monoclinic MoCs2O2S2 in C2/c | r2SCAN+rVV10 | S 3p orbital occupancy per atom 4.8 | occupied S 3p band centre relative to the VBM -1.27 eV
monoclinic MnMgF4 in P21/c | r2SCAN+U | modulus of elasticity in shear 39.9 GPa | elastic modulus (E) 105 GPa | Poisson's ratio (μ) 0.32 | density 3.59 g cm⁻³ | bulk modulus 95.4 GPa | universal anisotropy index A^U 1.9
tetragonal SnPd5La2 in I4mm | r2SCAN | mean La Bader volume 20.6 Å³ | mean Pd Bader volume 20.9 Å³ | mean Sn Bader volume 23.2 Å³
orthorhombic MnLaBaSe3 in Cmcm | r2SCAN+rVV10 | ΔHf -1.85 eV per atom
YCoZn2 in Cmcm | r2SCAN | volume per atom 17.1 Å³/atom
cubic GaIn8Pd3 in Pm-3m | r2SCAN | interband ε2 at 3 eV 7.8 | interband ε2 at 5 eV 4.2
Mg2NiCr3S8 in R-3m | r2SCAN | Ni 3d orbital occupancy per atom 8.5 | DOS-weighted average of E − EF over occupied Ni 3d states -2.58 eV | Cr 3d orbital occupancy per atom 4.7 | DOS-weighted average of E − EF over occupied Cr 3d states -2.29 eV | S 3p orbital occupancy per atom 4.9 | DOS-weighted average of E − EF over occupied S 3p states -3.14 eV
tetragonal MnTcSrP2 in I-4m2 | r2SCAN | average partial charge on strontium by Bader partitioning 1.43 e | average partial charge on technetium by Bader partitioning 0.12 e | average partial charge on manganese by Bader partitioning 0.71 e | average partial charge on phosphorus by Bader partitioning -1.13 e